Q: What does HSE12 give for tetragonal Pb₅Se₂Te₃ (I4/mmm, no. 139)?
A: The theoretical smallest direct gap is 1.020 eV.

Task: estimate the PBEsol result for a (0 0 1)-oriented surface of monoclinic strontium tellurate (SrTeO₄) (C2/c, no. 15) (8.2 Å slab).
Answer: theoretical smallest direct gap 1.347 eV

Q: What does r2SCAN give for a (1 0 0)-oriented surface of tetragonal InAlSe₂ (I4/mcm, no. 140) (4.1 Å slab)?
A: The theoretical smallest direct gap is 0.295 eV.

Task: estimate the r2SCAN result for a (112̄0)-oriented surface of trigonal Sn₂GeSe₃ (P3m1, no. 156) (4.1 Å slab).
Answer: theoretical smallest direct gap 1.551 eV

Task: estimate the HSE06 result for a (112̄0)-oriented surface of rhombohedral FrNbF₆ (R3̄, no. 148) (4.1 Å slab).
Answer: theoretical smallest direct gap 7.646 eV

Task: estimate the sX-LDA result for the (11-20) surface of RbAlSbH (R3m) (13.1 Å film).
Answer: theoretical smallest direct gap 1.476 eV

Task: estimate the HSE06+D3(BJ) result for monoclinic Hf₂TiSnS₈ (C2/m, no. 12).
Answer: theoretical smallest direct gap 1.408 eV

Task: estimate the HSE12 result for a nanosheet of orthorhombic Sn₂ZnO₃ (Pmn2₁, no. 31) (2L).
Answer: theoretical smallest direct gap 2.915 eV

Task: estimate the r2SCAN+D3(BJ) result for a (112̄0)-oriented surface of trigonal Cd₂SnS₂Se (P3m1, no. 156) (4.0 Å slab).
Answer: theoretical smallest direct gap 2.543 eV

Task: estimate the HSE06 result for a (0 0 1)-oriented surface of tetragonal beryllium diphosphide (BeP₂) (P4₁2₁2, no. 92) (17.0 Å slab).
Answer: theoretical smallest direct gap 2.283 eV

Q: What does r2SCAN give for the (11-20) surface of Li2TiN2 (P-3m1) (6.1 Å film)?
A: The theoretical smallest direct gap is 2.038 eV.

Q: What does PBEsol give for the (100) surface of MgZn2SSe2 (I-4m2) (7.9 Å film)?
A: The theoretical smallest direct gap is 2.224 eV.

Q: What does HSEsol+SOC give for rhombohedral RbLi₂InCl₆ (R3̄, no. 148)?
A: The theoretical smallest direct gap is 5.343 eV and the hole mass (harmonic mean over directions) is 1.614 m_e.

Task: estimate the HISS result for monoclinic BaAgBiTe₃ (P2₁/m, no. 11).
Answer: theoretical smallest direct gap 1.563 eV

Task: estimate the HSE06 result for the (010) surface of Mg3ZnO4 (Cm) (8.2 Å film).
Answer: theoretical smallest direct gap 4.143 eV

Q: What does HSE12s give for a (112̄0)-oriented surface of hexagonal Rb₂KAs (P6₃/mmc, no. 194) (14.6 Å slab)?
A: The theoretical smallest direct gap is 0.211 eV.